First-principles data

According to r2SCAN, Tl4Cu2Fe4O9 (Cm) has an enthalpy of formation of -1.17 eV atom⁻¹. According to r2SCAN, Eu6Sn2CF (Fm-3m) has an enthalpy of formation of -1.08 eV atom⁻¹. According to r2SCAN, Li3La3Ir2O12 (P1, no. 1) has an enthalpy of formation of -2.27 eV atom⁻¹. At the r²SCAN+rVV10 level, TlLuHgTe3 (Cmcm) shows an enthalpy of formation of -0.80 eV atom⁻¹. At the PBE level, Ca3CrN4 (Pmn21, no. 31) shows an enthalpy of formation of -0.92 eV atom⁻¹. According to r²SCANh, MgSnO3 (C2/m) has an enthalpy of formation of -2.24 eV atom⁻¹. At the r2SCAN level, Ca2Ni3Ru3B4 (P6/mmm, no. 191) shows an enthalpy of formation of -0.31 eV atom⁻¹. According to r²SCAN+rVV10, BaCrSb (P4/nmm) has an enthalpy of formation of -0.71 eV atom⁻¹. At the PBE level, MoCoP (Pnma, no. 62) shows an enthalpy of formation of -0.63 eV atom⁻¹. At the PBE level, cubic sodium borohydride (F-43m, no. 216) shows an enthalpy of formation of -0.32 eV atom⁻¹. Experimentally, NaBH4 (Fm-3m) has a formation enthalpy of -188.6 kJ/mol (298 K). At the r²SCAN+D4 level, Hg4SF2 (Pnn2, no. 34) shows an enthalpy of formation of -0.80 eV atom⁻¹. According to r2SCAN, sodium perrhenate (NaReO4) (I41/a, no. 88) has an enthalpy of formation of -1.98 eV atom⁻¹. As measured, it has a formation enthalpy of -249.4 kcal/mol (298 K).